Crystal, Symmetry, Case, Functional, Result
RbKNaP, P63mc, -, hybrid DFT (HSE06), calculated bandgap energy 0.87 eV
RbScO2, P63/mmc, +2% uniaxial strain along [1-100], DFT (PBEsol), energy relative to the unstrained structure 3.396 meV per atom; uniaxial normal stress (compression negative) 3.760 GPa
orthorhombic BaAlGaSe4, "Ama2, #40", uniaxially strained by -1.5% along [001], PET-OMat-S+D3(BJ) (machine-learned potential), average volume per atom 28.3 Å3/atom
orthorhombic MnNi, "Pmma, #51", lattice fixed to that of MnPt, AM05, density of states within about 0.4 eV of the Fermi energy 0.858 states/eV per atom; highest spin magnetic moment among all atomic sites 3.842 μB